DFT results

r²SCAN ΔSCF on r²SCAN+rVV10 geometries run on hydroxyl-terminated bixbyite Y₂O₃(111) with 3.1 bridging OH groups per square nanometer, Hf atom (in Cl3Hf; bonded to 3 Cl, and to 2 O of the surface) of the adsorbed product of the step O-H* + HfCl4 → O-HfCl3* + HCl, surface coverage 0.52 nm⁻² (remark: its lab check passed, but had no case like this; its calibration, in a metal, may not carry over; the product may have lower forms; less sure for a transition metal in a compound) finished: Hf 4f7/2 BE (vs. E_vac of the adsorbate-free surface, one-point calibration to experiment) = 20.35 eV
hybrid DFT (HSE06) run on C on B's site beside P on N's site in free-standing monolayer h-BN (remark: depends on the cell's size; a lower bound, as the guest's own compounds aren't counted; not checked against measurements) finished: formation energy when neutral (B-rich, with C from graphite and P from black P) = 4.75 eV, formation energy when neutral (N-rich, with C from graphite and P from black P) = 4.75 eV